Simulation summary

bare Ru(0001) versus methylated amorphous SiO2 (a model of SiOCH), with 2.8 Si-CH3 and 1.4 OH per nm², initial uptake of tricarbonyl(trimethylenemethane)ruthenium after the inhibitor butylphosphonic acid (100 Pa; a full layer wherever it stays), precursor at 10 Pa | transition-state theory on r2SCAN+rVV10 (no better than guessing on published processes) (remark: this method missed its lab check on sticking probabilities; first steps on ideal surfaces, not a film's selectivity; one patch of a glass that a learned potential made; the limits are for a further step that takes 1 s or no time; the slab may have a lower form; this approach missed its lab check on selectivity; uptake on Ru(0001) is rough) | lower limit of log10 of the uptake rate on Ru(0001) over that on SiOCH (150 °C) -58.1 | lower limit of log10 of the uptake rate on Ru(0001) over that on SiOCH (250 °C) -47.1 | upper limit of log10 of the uptake rate on Ru(0001) over that on SiOCH (150 °C) -56.9 | upper limit of log10 of the uptake rate on Ru(0001) over that on SiOCH (250 °C) -43.6